Simulation summary

Q: What does r2SCAN+rVV10 give for CH3CoNa3O7P2 (P2_1/m, #11) (remark: without LO-TO splitting)?
A: The ω$_{max}$(Γ) is 3776 cm-1.

Q: What does HSE06 with spin–orbit coupling give for electrons in Cu3GaAl2Se6 (C2)?
A: The 900 K Seebeck coefficient when doped to 1e+18 carriers per cubic centimeter is -405 uV/K, the 900 K Seebeck coefficient when doped to 1e+19 carriers per cubic centimeter is -216 uV/K and the 900 K Seebeck coefficient when doped to 1e+20 carriers per cubic centimeter is -79 uV/K.

Task: estimate the r2SCAN with spin–orbit coupling result for electrons in Na$_{4}$Ti$_{5}$O$_{12}$ (C2/m) (remark: The electrons are so heavy that they may hop rather than move in bands, which the calculation assumes).
Answer: 300 K Seebeck coefficient when doped to 1e+18 carriers per cubic centimeter -728 uV/K, 300 K Seebeck coefficient when doped to 1e+19 carriers per cubic centimeter -530 uV/K, 300 K Seebeck coefficient when doped to 1e+20 carriers per cubic centimeter -335 uV/K and 300 K Seebeck coefficient when doped to 1e+21 carriers per cubic centimeter -152 uV/K

Task: estimate the r2SCAN meta-GGA result for LiHC2O2 (P-1).
Answer: highest LO frequency of the IR-active modes 3177 cm-1

Task: estimate the r2SCAN+U result for MnTi$_{2}$SbO$_{8}$ (Cmmm).
Answer: rms displacement of Sb along the a axis at 298 K 0.061 Å, r.m.s. amplitude of vibration of antimony parallel to the b axis at 298 K 0.055 Å, r.m.s. amplitude of thermal vibration of Sb along the c-axis at T = 298 K 0.047 Å, rms displacement of O along the a axis at 298 K 0.081 Å, r.m.s. amplitude of vibration of oxygen parallel to the b axis at 298 K 0.075 Å and r.m.s. amplitude of thermal vibration of O along the c-axis at T = 298 K 0.066 Å

Task: estimate the HSE06 with spin–orbit coupling result for HfZr$_{2}$Pd$_{4}$Sb$_{4}$ (I$\bar{4}$2m).
Answer: equilibrium electron-hole pair density of the undoped crystal at 600 K 2.5e+16 per cm³ and equilibrium electron-hole pair density of the undoped crystal at 900 K 8.4e+17 per cm³

Task: estimate the r2SCAN meta-GGA result for Cu$_{3}$NbSeS$_{3}$ (R3m) (at 300 K).
Answer: percentage ratio of third-order to harmonic forces under classical thermal sampling 19, four-phonon share of heat-carrying phonon scattering in per cent 9 and 100 × κ$_{C}$/(κ$_{P}$ + κ$_{C}$) 2

Q: What does r2SCAN+rVV10 give for AgAlSnSe4 (I-4) (remark: without LO-TO splitting)?
A: The ω$_{max}$(Γ) is 366 cm-1.

Task: estimate the r2SCAN meta-GGA result for Ge$_{3}$Si (P$\bar{4}$m2).
Answer: dominant Raman mode frequency 396 cm-1, strongest Raman peak area as % of total spectral area 34, scattering efficiency of the most intense Raman band 9700 ×10⁻⁹ per cm per sr, spectrally integrated Raman efficiency (all bands) 29000 ×10⁻⁹ per cm per sr and average electronic contribution to the dielectric constant 14.69

Q: What does HSE06 with spin–orbit coupling give for electrons in BaSr2Bi2 (P-3m1)?
A: The 300 K Seebeck coefficient when doped to 1e+18 carriers per cubic centimeter is -236 uV/K, the 300 K Seebeck coefficient when doped to 1e+19 carriers per cubic centimeter is -117 uV/K, the 300 K Seebeck coefficient when doped to 1e+20 carriers per cubic centimeter is -106 uV/K and the 300 K Seebeck coefficient when doped to 1e+21 carriers per cubic centimeter is -47 uV/K.

Task: estimate the r2SCAN with spin–orbit coupling result for electrons in Li2ZnSnSe4 (Pc).
Answer: 300 K Seebeck coefficient when doped to 1e+18 carriers per cubic centimeter -358 uV/K, 300 K Seebeck coefficient when doped to 1e+19 carriers per cubic centimeter -179 uV/K, 300 K Seebeck coefficient when doped to 1e+20 carriers per cubic centimeter -107 uV/K and 300 K Seebeck coefficient when doped to 1e+21 carriers per cubic centimeter -55 uV/K

Task: estimate the HSE06 hybrid DFT result for AgAlSe2 (P-4m2).
Answer: high-frequency dielectric constant 5.83, refractive index (RI) 2.41, optical anisotropy Δn 0.090, below-bandgap Fresnel reflectance 0.172 and electronic contribution to the polarizability 14.3 Å³ per formula unit
As measured, AgAlSe2 (chalcopyrite, I-42d) has a refractive index of 2.47.

Task: estimate the r2SCAN meta-GGA result for CaRuO$_{4}$ (P$\bar{1}$).
Answer: mean on-site interatomic force constant (IFC) for Ca 104 N/m, mean on-site interatomic force constant (IFC) for Ru 711 N/m and mean on-site interatomic force constant (IFC) for O 221 N/m

Task: estimate the r2SCAN+rVV10 result for hexagonal lanthanum bromide.
Answer: constant-volume specific heat capacity at 298 K 0.257 J g⁻¹ K⁻¹

Q: What does r2SCAN meta-GGA give for scheelite-type lead molybdate?
A: The highest LO frequency of the IR-active modes is 893 cm-1.

Q: What does HSE06 with spin–orbit coupling give for bismuth oxyselenide (Bi$_{2}$O$_{2}$Se) (I4/mmm)?
A: The electrical conductivity per relaxation time σ/τ of the undoped material at 600 K is 0.0035 ×10¹⁸ per Ω m s and the electrical conductivity per relaxation time σ/τ of the undoped material at 900 K is 0.088 ×10¹⁸ per Ω m s.